GGA-PBEsol predicts that In₂TaSbO₈ (Cm, No. 8) has an electron effective mass m* of 0.28 mₑ.
PET-OMat-S (machine-learned potential) gives Sc₃InN₄ (C2/m, No. 12) a V/N of 11.9 Å³ per atom.
optB88-vdW gives WNbSe₃Te (P3m1, No. 156) a density of states N(E) averaged over approximately EF ± 0.4 eV of 0.456 states/eV per atom.
HSE06@PBE predicts that the (110) surface of MgZnO2 (P4/mmm) (12.6 Å film) has a calculated band gap of 3.24 eV. As measured, Mg0.5Zn0.5O (alloy) has a band gap of 4.5 eV (film, metastable solid solution).
DFT-LDA predicts that a 2D form of C (carbon) (R3̄m, No. 166) (3 layers) has a cleaving energy of 0.59 J/m².
r²SCAN gives a film, in (110) orientation, of TlI (thallium iodide) (about 15 Å thick) a conduction band minimum below the vacuum level of 3.73 eV.
vdW-DF gives P substituting for S (site 1 of 3) in Cd4ZnS3Se2 (Cm) (1 in 9) (remark: doubtful) a M_tot per cell of 0.356 μB and a maximum site-projected spin moment of 0.107 μB.
AM05 predicts that a (110) slab of Li₂AuGa (F4̄3m, No. 216) (4.4 Å film) has a calculated band gap of 0.00 eV.
DFT-LDA predicts that a (100) slab of In₃Ga₂As₅ (I4̄m2, No. 119) (4.3 Å film) has a calculated minimum vertical band gap of 1.028 eV.
GGA-PBE gives the point defect Sb_Te (next to 1 Al and 3 Cr) in CuCr₄AlTe₈ (I4̄m2, No. 119) (1 in 16) a lattice parameter along the a axis of 8.026 Å, a lattice parameter c of 11.37 Å, an avg. dopant–NN distance (4 neighbors) of 2.721 Å and a relative change in mean atomic volume of -0.610 %.
GGA-PBEsol predicts that a (112̄0) slab of breithauptite (nickel antimonide) (7.8 Å film) has a surface energy of 1.13 J/m².
PBE0@PBE predicts that β-TaNO has a calculated width of the largest electronic gap close to EF of 3.938 eV and a calculated gap between the highest occupied and lowest unoccupied levels of 3.938 eV. Measurements on it find a band gap of 2.5 eV.
GGA-PBE predicts that BaSrCuWO₆ (I4̄, No. 82) has a V/N of 13.4 Å³ per atom.
PBE+D3(BJ) predicts that ScSbSe2Te (R3m) has a formation energy of -0.85 eV per atom.
GGA-PBEsol predicts that Sc2YN3 (P-3m1) has a lattice parameter along the a axis of 3.256 Å, a lattice parameter c of 7.974 Å, a density of 5.008 g/cm³, an average nearest-neighbor distance ⟨dNN⟩ of 2.287 Å and a minimum distance between any two atoms of 2.270 Å.
SevenNet-0 (machine-learned potential) predicts that YGaAlN₃ (Cm, No. 8) has a V/N of 13.6 Å³ per atom.
DFT-LDA gives the neutral point defect V_Zn (site 1 of 5) in CdZn₅S₆ (P3m1, No. 156) (36-atom cell) a calculated width of the largest electronic gap close to EF of 1.669 eV and a calculated gap between the highest occupied and lowest unoccupied levels of 0.000 eV.
PBE+U predicts that the point defect Fe_Ti (site 2 of 2) in Pb₃ZrTi₂O₉ (P4mm, No. 99) (1 in 4) has a M_tot per cell of 4 μB and a maximum site-projected spin moment of 3.471 μB.
GGA-PBEsol predicts that Zn₂TeSe (P4̄m2, No. 115) has a V/N of 25.1 Å³ per atom.
GGA-PBE predicts that LiGaSSe (Pmn21) has a hole conductivity effective mass (directional harmonic mean) of 0.803 mₑ.
GGA-PBE predicts that a (110) slab of Ni₃Sn₄ (C2/m, No. 12) (11.6 Å film) has an average nearest-neighbor distance ⟨dNN⟩ of 2.572 Å, a z_max − z_min of the slab's atomic positions of 10.88 Å and a minimum distance between any two atoms of 2.543 Å.
RPBE+D3 predicts that the (11-20) surface of Li4Mg2AuGa (R3m) (9.2 Å film) (remark: doubtful: it includes the strain energy of another functional's geometry) has a surface energy of 1.12 J/m².
MACE-MPA-0 (machine-learned potential) predicts that HfZr₂N₃ (Pmmn, No. 59) has a G_VRH of 127.8 GPa, a Hill-averaged Young's modulus of 329.4 GPa, a Poisson's ratio (Hill) of 0.289, a polycrystalline longitudinal elastic wave velocity vl of 6.818 km s⁻¹, a S-wave velocity of the polycrystalline material of 3.716 km s⁻¹ and an elastic-constant Debye temperature TD of 538.2 K.
WC gives a (100) slab of α-LiSiNO (10.4 Å film) (remark: doubtful: it includes the strain energy of another functional's geometry) a surface energy of 1.82 J/m².